Hg2Zn2(SO4)3 in C2/c, #15 by the Bethe-Salpeter equation (on r2SCAN's bands) -> BSE binding energy of the lowest singlet exciton 1.048 eV, E(first bright exciton) − E(S1) 0.000 meV, splitting between the lowest singlet and the first non-dark singlet 0.000 meV, total oscillator strength density of the lowest-lying bright exciton 0.99 per nm³, first bright exciton's oscillator strength in its most strongly absorbed polarisation 3.0 per nm³, exciton singlet–triplet splitting 1026.3 meV
SnGeF4 in Aem2 by the Bethe-Salpeter equation (on r2SCAN's bands) -> BSE binding energy of the lowest singlet exciton 0.806 eV, E(first bright exciton) − E(S1) 28 meV, splitting between the lowest singlet and the first non-dark singlet 0.000 meV, total oscillator strength density of the lowest-lying bright exciton 5.16 per nm³, first bright exciton's oscillator strength in its most strongly absorbed polarisation 15.5 per nm³, exciton singlet–triplet splitting 1262.5 meV
K3VO4 in I-42m, #121 by the Bethe-Salpeter equation (on r2SCAN's bands) -> BSE binding energy of the lowest singlet exciton 3.010 eV, E(first bright exciton) − E(S1) 422 meV, splitting between the lowest singlet and the first non-dark singlet 169 meV, exciton singlet–triplet splitting 263.8 meV
Na2CoScO4 in P2/m by the Bethe-Salpeter equation (on r2SCAN's bands) -> BSE binding energy of the lowest singlet exciton 1.716 eV, E(first bright exciton) − E(S1) 1372 meV, splitting between the lowest singlet and the first non-dark singlet 1372 meV, total oscillator strength density of the lowest-lying bright exciton 0.25 per nm³, first bright exciton's oscillator strength in its most strongly absorbed polarisation 0.7 per nm³, exciton singlet–triplet splitting 670.7 meV
KIF6 in R-3, #148 by the Bethe-Salpeter equation (on r2SCAN's bands) -> BSE binding energy of the lowest singlet exciton 2.230 eV, E(first bright exciton) − E(S1) 0.000 meV, total oscillator strength density of the lowest-lying bright exciton 2.45 per nm³, first bright exciton's oscillator strength in its most strongly absorbed polarisation 3.7 per nm³, exciton singlet–triplet splitting 1692.5 meV
SbF3 in Pnma, #62 by the Bethe-Salpeter equation (on r2SCAN's bands) -> BSE binding energy of the lowest singlet exciton 1.493 eV, E(first bright exciton) − E(S1) 175 meV, total oscillator strength density of the lowest-lying bright exciton 8.51 per nm³, first bright exciton's oscillator strength in its most strongly absorbed polarisation 25.5 per nm³, exciton singlet–triplet splitting 1138.3 meV
NbO2Br in Ama2, #40 by the Bethe-Salpeter equation (on r2SCAN's bands) -> BSE binding energy of the lowest singlet exciton 0.327 eV, exciton singlet–triplet splitting 15.1 meV
Hg3SO4 in Cm by the Bethe-Salpeter equation (on r2SCAN's bands) -> BSE binding energy of the lowest singlet exciton 0.311 eV, E(first bright exciton) − E(S1) 0.000 meV